{"formula": "H-Si(100) surface (2×1, 1 H on each dimer atom)", "case": "etch step (*O)(*Si)(*SiH)SiF + HF(g) + H2O(g) → (*Si)(*SiH)SiF2···*OH + H2O(g) (HF adding across the Si-O back bond, with H2O as the proton's relay; O inserted in one of its back bonds), A_cell = 1.18 nm²", "xc": "transition-state theory on HSE06-D3(BJ)//r2SCAN+rVV10 with a ωB97M-V cluster correction", "remark": "r2SCAN+rVV10 missed its lab check on barriers; the products lie above the transition state", "base-10 logarithm of the first-order rate constant in s⁻¹ for reaction of the adsorbed reactant at 25 °C": -1.6, "base-10 logarithm of the first-order rate constant in s⁻¹ for reaction of the adsorbed reactant at 250 °C": 3.8, "base-10 logarithm of the first-order rate constant in s⁻¹ for reaction of the adsorbed reactant at 600 °C": 6.6}